Calculated properties

formula	symmetry	theory	lattice constant a [Å]	lattice constant c [Å]	density [g/cm³]	mean distance to the nearest neighbour [Å]
AuSnBi	P3m1	PBEsol	4.203	5.105	11.15	2.789